Compound  System  Theory  Remark  Work function with the adsorbate [eV]
clean Al(111) surface  adsorbed product of the step CoCp(CO)2 → Co(C5H5)(CO)* + CO*, θ = 0.91 nm⁻²  r2SCAN on r2SCAN+rVV10 geometries  the product may have lower forms  3.68
clean Ta(110) surface  adsorbed product of the step TaCl5 → TaCl4* + Cl*, θ = 0.81 nm⁻²  r2SCAN on r2SCAN+rVV10 geometries  the product may have lower forms  4.39